Computed values

According to r2SCAN meta-GGA, a Mn(V) center in CsCl-type RuV (site fraction 1/16) (remark: doubtful: the cells may be in different spin or electronic states, so their differences needn't come from the stated change) has a density of states within about 0.4 eV of the Fermi energy of 0.954 states/eV per atom and a cell spin magnetic moment of 15.27 Bohr magnetons.

According to r2SCAN+SOC, AgBaMg (Pnma, no. 62) has a density of states within about 0.4 eV of the Fermi energy of 0.655 states/eV per atom.

At the r2SCAN+D3(BJ) level, a Sb(P) center in Cu3PSe4 (I-42m, no. 121) (site fraction 1/5) shows an energy of substitution of -0.03 eV.

According to DFT-LDA, a Ba(i)^{0} center in BaIrO6Sc (P312, no. 149) (27 atoms/cell) has a density of states within about 0.4 eV of the Fermi energy of 0.508 states/eV per atom, a spin polarisation of the electronic states near the Fermi level of 19.97 %, a cell spin magnetic moment of 7.125 Bohr magnetons and a maximum spin magnetic moment on a single atom of 1.129 Bohr magnetons.